Calculated properties

hexagonal Pt2Ni3Th (P6/mmm) by r2SCAN => density 14.17 g/cm³, energy above competing phases 11 meV/atom, cohesive energy 5.88 eV/atom, states at Fermi level 0.78 per eV per atom
Ba3Pb2Al2O10 (P-3m1) by r2SCAN => density 5.81 g/cm³, energy above competing phases 130 meV/atom, cohesive energy 5.15 eV/atom
tetragonal BeBaSi2Te6 (I4/mcm) by r2SCAN+rVV10 => density 4.68 g/cm³, energy above competing phases 35 meV/atom, cohesive energy 3.63 eV/atom
monoclinic LuGdO3 (Cm) by r2SCAN => density 9.23 g/cm³, energy above competing phases 25 meV/atom, cohesive energy 7.14 eV/atom
monoclinic Mn3NaO4 (Pc) by r2SCAN => density 4.03 g/cm³, energy above competing phases 117 meV/atom, cohesive energy 4.64 eV/atom
Li3Ba2TaN4 (C2/c) by r2SCAN => density 5.73 g/cm³, energy above competing phases -24 meV/atom, cohesive energy 4.62 eV/atom
tetragonal NbScRa2O6 (P4mm) by r2SCAN => density 7.80 g/cm³, cohesive energy 6.35 eV/atom
trigonal PtTl2F6 (P-3m1) by r2SCAN+rVV10 => density 8.45 g/cm³, energy above competing phases -36 meV/atom, cohesive energy 3.67 eV/atom
MgPH2Br (Pmm2) by r2SCAN => density 2.09 g/cm³, energy above competing phases 26 meV/atom, cohesive energy 2.87 eV/atom
orthorhombic CuBi2RbTe4 (Cmcm) by r2SCAN+rVV10 => density 6.67 g/cm³, energy above competing phases 41 meV/atom, cohesive energy 2.93 eV/atom
tetragonal RuLiB (P4/nmm), no spin by r2SCAN => density 5.13 g/cm³, cohesive energy 4.94 eV/atom, states at Fermi level 0.28 per eV per atom
orthorhombic Co4KS4 (Cmmm) by r2SCAN => density 3.60 g/cm³, energy above competing phases 60 meV/atom, cohesive energy 4.09 eV/atom, states at Fermi level 0.19 per eV per atom
monoclinic CoKRbO3 (P21/m) by r2SCAN+U => density 3.40 g/cm³, energy above competing phases 28 meV/atom
cubic AgLi3Te2 (Pn-3m) by r2SCAN+rVV10 => density 4.56 g/cm³, energy above competing phases 18 meV/atom, cohesive energy 3.06 eV/atom
rhombohedral MoAg2KF6 (R-3) by r2SCAN+U => density 4.71 g/cm³
CaVH4 (P4/mmm), no spin by r2SCAN => density 3.09 g/cm³, cohesive energy 2.99 eV/atom, states at Fermi level 0.28 per eV per atom
TiF2 (P-31m) by r2SCAN+U => density 3.63 g/cm³, energy above competing phases 116 meV/atom [expt.: TiF2 (phase not stated): density = 3.7 g/cm³]
Ti3HgN (Pm-3m) by r2SCAN => density 8.26 g/cm³, energy above competing phases -49 meV/atom, cohesive energy 4.83 eV/atom, states at Fermi level 0.59 per eV per atom
CrO2 (I-42d) by r2SCAN => density 2.77 g/cm³, energy above competing phases 251 meV/atom, cohesive energy 4.99 eV/atom [expt.: CrO2 (P42/mnm): cohesive energy = 5.16 eV per atom; CrO2 (tetragonal, P42/mnm): density = 4.89 g/cm³ (298 K)]
cubic lead manganese tungstate (Pb2MnWO6) (Fm-3m) by r2SCAN+U => density 9.36 g/cm³, energy above competing phases 39 meV/atom
tetragonal CoSr2O3Cl (P4/nmm) by PBE => density 4.68 g/cm³, energy above competing phases 26 meV/atom, cohesive energy 4.83 eV/atom, states at Fermi level 0.30 per eV per atom
trigonal magnesium fluoroborate (Mg(BF4)2) (P-3m1) by vdW-DF-cx => density 2.46 g/cm³, energy above competing phases -29 meV/atom
rhombohedral TaAlMg2O6 (R3) by PBE => density 5.57 g/cm³, energy above competing phases 36 meV/atom, cohesive energy 6.17 eV/atom
cubic ZnLu2S4 (Fd-3m) by r2SCAN => density 5.76 g/cm³, energy above competing phases 24 meV/atom, cohesive energy 5.05 eV/atom
perovskite barium zirconium trisulfide (Pnma) by PBE => density 4.27 g/cm³, energy above competing phases -18 meV/atom, cohesive energy 5.31 eV/atom
monoclinic Co2NaO4 (C2/m) by r2SCAN => density 4.62 g/cm³, energy above competing phases 19 meV/atom, cohesive energy 4.57 eV/atom, states at Fermi level 0.27 per eV per atom
monoclinic CoFeB2 (P21/m) by r2SCAN => density 7.26 g/cm³, states at Fermi level 0.37 per eV per atom
rhombohedral RuFeRa2O6 (R-3m) by r2SCAN+U => density 8.21 g/cm³, energy above competing phases -39 meV/atom
monoclinic Cu3Ge3Si5As9 (P2) by r2SCAN => density 4.81 g/cm³, cohesive energy 3.68 eV/atom, states at Fermi level 0.02 per eV per atom
high-temperature hexagonal barium aluminum oxide by r2SCAN => density 4.06 g/cm³ [expt.: BaAl2O4 (P63): density = 3.99 g/cm³]
trigonal GaFeMn3S6 (P3m1) by r2SCAN => density 3.77 g/cm³, energy above competing phases 33 meV/atom, cohesive energy 4.07 eV/atom
AgBa2ScO4 (P4/mmm) by r2SCAN => density 5.71 g/cm³, energy above competing phases -14 meV/atom, cohesive energy 5.51 eV/atom